{"compound": "alpha-tellurium(IV) oxide", "system": "Pb at the Te position", "method": "DD-RSH-CAM", "remark": "this charge state isn't settled", "nearest-neighbor Pb-O distance (charge state +4) [angstrom]": 2.11, "off-center distance of the Pb dopant, charge state +4 [angstrom]": 1.35, "nearest-neighbor Pb-O distance (charge state 0) [angstrom]": 2.02, "off-center distance of the Pb dopant, charge state 0 [angstrom]": 0.10, "nearest-neighbor Pb-O distance (charge state -2) [angstrom]": 2.25, "off-center distance of the Pb dopant, charge state -2 [angstrom]": 0.38}